Calculated properties

1. interstitial H in amorphous In-Ga-Zn-O with an In:Ga:Zn atomic ratio of 1:1:2, -1 charge state, H–Zn bond lengths 1.76 Å and 1.77 Å, shortest H···O distance 2.50 Å: DFT (r2SCAN) (remark: a learned potential made the glass; this method's wavenumbers just missed their lab check) wavenumber of the stiffest harmonic H mode 1294 cm⁻¹, net charge on H by Bader partitioning -0.48 e
2. interstitial H in amorphous InGaZnO4 (cooled at 270 K/ps), charge -1, with H bonded to Zn at 1.80 Å, In at 1.83 Å, and 2.79 Å from the nearest O: DFT (r2SCAN) (remark: a learned potential made the glass; this method's wavenumbers just missed their lab check) wavenumber of the stiffest harmonic H mode 1533 cm⁻¹, net charge on H by Bader partitioning -0.43 e
3. an O vacancy holding one H in amorphous In-Ga oxide (In:Ga = 1:5), charge +1, with H bonded to Ga at 1.62 Å, In at 2.19 Å, and 2.57 Å from the nearest O: DFT (r2SCAN) (remark: a learned potential made the glass; this method's wavenumbers just missed their lab check) wavenumber of the stiffest harmonic H mode 1678 cm⁻¹, net charge on H by Bader partitioning -0.46 e
4. hydrogen interstitial defect in a-Ga-Zn-O, Ga/Zn = 1/5, -1 charge state, H–Zn bond lengths 1.62 Å and 1.73 Å, shortest H···O distance 2.53 Å: DFT (r2SCAN) (remark: a learned potential made the glass; this method's wavenumbers just missed their lab check) wavenumber of the stiffest harmonic H mode 1546 cm⁻¹, net charge on H by Bader partitioning -0.39 e
5. hydrogen interstitial defect in a-In-Ga-O, In/Ga = 1/2, H bound to Ga/In at 1.72/1.93 Å, q = -1, no O closer to H than the one at 2.49 Å: DFT (r2SCAN) (remark: a learned potential made the glass; this method's wavenumbers just missed their lab check) wavenumber of the stiffest harmonic H mode 1476 cm⁻¹, net charge on H by Bader partitioning -0.46 e
6. hydrogen interstitial defect in a-In-Zn-O, In/Zn = 5/1, -1 charge state, H–In bond lengths 1.85 Å and 1.88 Å, shortest H···O distance 2.62 Å: DFT (r2SCAN) (remark: a learned potential made the glass; this method's wavenumbers just missed their lab check) wavenumber of the stiffest harmonic H mode 1683 cm⁻¹, net charge on H by Bader partitioning -0.46 e
7. hydrogen interstitial defect in a-In-Zn-O, In/Zn = 1/3, -1 charge state, H coordinated by three Zn (1.55, 1.83, 2.13 Å) and 2.14 Å from the closest O: DFT (r2SCAN) (remark: a learned potential made the glass; this method's wavenumbers just missed their lab check) wavenumber of the stiffest harmonic H mode 1946 cm⁻¹, net charge on H by Bader partitioning -0.43 e
8. H_O (one H on an O site) in amorphous In-Ga-Zn oxide with In:Ga:Zn = 3:2:1, H bound to Zn/In at 1.85/1.90 Å, q = +1, no O closer to H than the one at 2.71 Å: DFT (r2SCAN) (remark: a learned potential made the glass; this method's wavenumbers just missed their lab check) wavenumber of the stiffest harmonic H mode 1304 cm⁻¹, net charge on H by Bader partitioning -0.47 e
9. an O vacancy holding one H in amorphous In-Ga oxide (In:Ga = 1:1), charge -1, with H bonded to Ga at 1.54 Å, and 2.29 Å from the nearest O: DFT (r2SCAN) (remark: a learned potential made the glass; this method's wavenumbers just missed their lab check) wavenumber of the stiffest harmonic H mode 1988 cm⁻¹, net charge on H by Bader partitioning -0.39 e